Formula & Symmetry & Theory & Remark & Result \\
\hline
Cu2FeSiS4 & Pmn21 & HSE06 hybrid DFT & - & electronic part of the relative permittivity (ε$_{el}$) 6.49; refractive index 2.55; birefringence 0.091; below-gap reflectance 0.190; electronic part of the polarisability (α$_{el}$) 22.1 Å³ per formula unit \\
tetragonal NbOCl$_3$ & P4$_2$/mnm & r2SCAN and r2SCAN+rVV10 & has imaginary modes & electronic part of the relative permittivity (ε$_{el}$) 4.24; refractive index 2.06; birefringence 0.296; below-gap reflectance 0.120; electronic part of the polarisability (α$_{el}$) 14.0 Å³ per formula unit; max. polar LO freq. 809 cm⁻¹ \\
monoclinic Rb$_2$PaF$_7$ (rubidium protactinium fluoride) & C2/c & HSE06 hybrid DFT & - & electronic part of the relative permittivity (ε$_{el}$) 2.30; refractive index 1.52; birefringence 0.012; below-gap reflectance 0.042; electronic part of the polarisability (α$_{el}$) 12.0 Å³ per formula unit \\
rhombohedral Ge$_2$TeSe & R$\bar{3}$m & r2SCAN meta-GGA & has imaginary modes & electronic part of the relative permittivity (ε$_{el}$) 60.4; refractive index 7.77; birefringence 0.153; below-gap reflectance 0.596; electronic part of the polarisability (α$_{el}$) 22.2 Å³ per formula unit; max. polar LO freq. 136 cm⁻¹ \\